DFT results

ZnAl2 (I4/mmm) / r2SCAN meta-GGA / interband contribution to ε_2 at 0.5 eV 65 / interband contribution to ε_2 at 0.75 eV 35 / interband contribution to ε_2 at 1 eV 29 / interband contribution to ε_2 at 1.25 eV 15 / interband contribution to ε_2 at 1.5 eV 11 / interband contribution to ε_2 at 2 eV 41
Li8Nd7Ge10 (Cmmm, No. 65) / r2SCAN meta-GGA / interband contribution to ε_2 at 3 eV 14 / interband contribution to ε_2 at 5 eV 9.2
SrCaNi2As2 (P-3m1, No. 164) / r2SCAN meta-GGA / interband contribution to ε_2 at 3 eV 5.2 / interband contribution to ε_2 at 5 eV 5.4
Y2RuRhAl (Imm2, No. 44) / r2SCAN meta-GGA / interband contribution to ε_2 at 0.5 eV 40 / interband contribution to ε_2 at 0.75 eV 49 / interband contribution to ε_2 at 1 eV 31 / interband contribution to ε_2 at 1.25 eV 21 / interband contribution to ε_2 at 1.5 eV 20 / interband contribution to ε_2 at 2 eV 15
Ca8PdGa2 (C2/m, No. 12) / r2SCAN meta-GGA / interband contribution to ε_2 at 0.5 eV 46 / interband contribution to ε_2 at 0.75 eV 40 / interband contribution to ε_2 at 1 eV 35 / interband contribution to ε_2 at 1.25 eV 24 / interband contribution to ε_2 at 1.5 eV 19 / interband contribution to ε_2 at 2 eV 12
Ba2ZnSn2 (C2/m) / r2SCAN meta-GGA / interband contribution to ε_2 at 0.5 eV 12 / interband contribution to ε_2 at 0.75 eV 19 / interband contribution to ε_2 at 1 eV 15 / interband contribution to ε_2 at 1.25 eV 14 / interband contribution to ε_2 at 1.5 eV 16 / interband contribution to ε_2 at 2 eV 16
Mg3Cu4Ga2 (C2/m, No. 12) / r2SCAN meta-GGA / interband contribution to ε_2 at 0.5 eV 45 / interband contribution to ε_2 at 0.75 eV 48 / interband contribution to ε_2 at 1 eV 46 / interband contribution to ε_2 at 1.25 eV 44 / interband contribution to ε_2 at 1.5 eV 33 / interband contribution to ε_2 at 2 eV 13
Nb14WAu (Cmmm) / r2SCAN meta-GGA / interband contribution to ε_2 at 0.5 eV 143 / interband contribution to ε_2 at 0.75 eV 81 / interband contribution to ε_2 at 1 eV 55 / interband contribution to ε_2 at 1.25 eV 36 / interband contribution to ε_2 at 1.5 eV 29 / interband contribution to ε_2 at 2 eV 24
Y2PdZn (P21/m, No. 11) / r2SCAN meta-GGA / interband contribution to ε_2 at 3 eV 5.7 / interband contribution to ε_2 at 5 eV 5.7
Ca2RhPd (P4/mmm, No. 123) / r2SCAN meta-GGA / interband contribution to ε_2 at 3 eV 4.9 / interband contribution to ε_2 at 5 eV 4.5
ScGaTe2 (R-3m, No. 166) / r2SCAN+rVV10 / interband contribution to ε_2 at 0.5 eV 0.04 / interband contribution to ε_2 at 0.75 eV 0.35 / interband contribution to ε_2 at 1 eV 0.64 / interband contribution to ε_2 at 1.25 eV 1.4 / interband contribution to ε_2 at 1.5 eV 3.7 / interband contribution to ε_2 at 2 eV 13
Nb5Pd4Pt (P4/mmm, No. 123) / r2SCAN meta-GGA / interband contribution to ε_2 at 0.5 eV 55 / interband contribution to ε_2 at 0.75 eV 43 / interband contribution to ε_2 at 1 eV 42 / interband contribution to ε_2 at 1.25 eV 44 / interband contribution to ε_2 at 1.5 eV 40 / interband contribution to ε_2 at 2 eV 24
La2Cu3AuSn4 (P-4m2) / r2SCAN meta-GGA / interband contribution to ε_2 at 3 eV 13 / interband contribution to ε_2 at 5 eV 7.5
WMoNi6 (Pmm2, No. 25) / r2SCAN meta-GGA / interband contribution to ε_2 at 3 eV 28 / interband contribution to ε_2 at 5 eV 9.3
Ba2Sn2S5 (C2/m, No. 12) / r2SCAN+rVV10 / interband contribution to ε_2 at 3 eV 3.3 / interband contribution to ε_2 at 5 eV 6.7
ScTi2Zn3 (P4/mmm, No. 123) / r2SCAN meta-GGA / interband contribution to ε_2 at 3 eV 12 / interband contribution to ε_2 at 5 eV 6.3
Mo5GeB2 (I4/mcm, No. 140) / r2SCAN meta-GGA / interband contribution to ε_2 at 3 eV 14 / interband contribution to ε_2 at 5 eV 13
MgPd5Sb (P4/mmm, No. 123) / r2SCAN meta-GGA / interband contribution to ε_2 at 3 eV 10 / interband contribution to ε_2 at 5 eV 5.2
Mn2FeB2 (Cmmm, No. 65) / r2SCAN meta-GGA / interband contribution to ε_2 at 3 eV 12 / interband contribution to ε_2 at 5 eV 9.1
Ni3Co3Te8 (R-3m, No. 166) / r2SCAN meta-GGA / interband contribution to ε_2 at 0.5 eV 45 / interband contribution to ε_2 at 0.75 eV 47 / interband contribution to ε_2 at 1 eV 29 / interband contribution to ε_2 at 1.25 eV 22 / interband contribution to ε_2 at 1.5 eV 23 / interband contribution to ε_2 at 2 eV 19
ThMoB4 (Cmmm, No. 65) / r2SCAN meta-GGA / interband contribution to ε_2 at 0.5 eV 30 / interband contribution to ε_2 at 0.75 eV 19 / interband contribution to ε_2 at 1 eV 20 / interband contribution to ε_2 at 1.25 eV 21 / interband contribution to ε_2 at 1.5 eV 20 / interband contribution to ε_2 at 2 eV 16
NbNi4Pd (F-43m, No. 216) / r2SCAN meta-GGA / interband contribution to ε_2 at 0.5 eV 63 / interband contribution to ε_2 at 0.75 eV 81 / interband contribution to ε_2 at 1 eV 74 / interband contribution to ε_2 at 1.25 eV 62 / interband contribution to ε_2 at 1.5 eV 43 / interband contribution to ε_2 at 2 eV 28
AgCu2AsTe4 (I-42m, No. 121) / r2SCAN+rVV10 / interband contribution to ε_2 at 3 eV 8.4 / interband contribution to ε_2 at 5 eV 7.5
SrCa12Zn6 (Im-3, No. 204) / r2SCAN meta-GGA / interband contribution to ε_2 at 3 eV 1.9 / interband contribution to ε_2 at 5 eV 3.4